CsGeI2Br in Pmmm, +1% (001) biaxial strain by GGA-PBE (remark: without LO-TO splitting) → highest zone-center phonon 129 cm⁻¹